Computed values

Task: estimate the DFT (r2SCAN) result for monoclinic SnHfSi$_2$O$_8$ [P2/m].
Answer: harmonic mean of the directional hole effective masses 1.546 m0

Q: What does PET-MAD-S 1.6+D3(BJ) (machine-learned potential) give for orthorhombic BaYAgSSe$_2$ [Cmcm]?
A: The heat of formation is -1.91 eV/atom.

Q: What does DFT (r2SCAN) give for orthorhombic CsInBr$_3$ [Imm2] ((001) in-plane biaxial strain of -4.5%)?
A: The elastic strain energy is 13.76 meV atom⁻¹ and the average of the two in-plane principal stresses (tension taken as positive) is -1.240 GPa.

Task: estimate the hybrid DFT (HSE06) result for orthorhombic Ta$_2$NbRuN$_4$ [Pmm2].
Answer: electronic density of states near the Fermi level (within about 0.2 eV) 0.224 states/eV per atom

Q: What does DFT (r2SCAN) give for cubic AuNiIn [F$\bar{4}$3m] (remark: without LO-TO splitting)?
A: The highest phonon wavenumber at q = 0 (without LO–TO splitting) is 169 cm^-1.

Task: estimate the MS1 result for Ga4PAs2Sb [P-4m2].
Answer: harmonic mean of the directional hole effective masses 0.097 m0

Task: estimate the vdW-DF2 result for orthorhombic Ta$_3$Nb$_3$S$_4$ [Amm2] (remark: doubtful).
Answer: electronic density of states near the Fermi level (within about 0.4 eV) 0.516 states/eV per atom

Q: What does r2SCAN+D3(BJ) give for tetragonal NaLiSc$_2$Te$_4$ [I$\bar{4}$]?
A: The V/N is 35.5 Å^3/atom.

Task: estimate the DFT (LDA) result for orthorhombic AgLiTe [Pnma].
Answer: calculated band gap E$_g$ 0.24 eV

Q: What does DFT (LDA) give for Zr2TaIr [Cmmm]?
A: The electronic density of states near the Fermi level (within about 0.4 eV) is 0.923 states/eV per atom.

Task: estimate the M06-SX result for cubic Sc$_3$SnC [Pm$\bar{3}$m].
Answer: calculated band gap E$_g$ 0.00 eV

Q: What does hybrid DFT (HSE06) give for orthorhombic Al$_6$PAs$_4$Sb [Pmm2] (at the lattice parameters of Ga$_6$PAs$_4$Sb)?
A: The calculated band gap E$_g$ is 1.65 eV.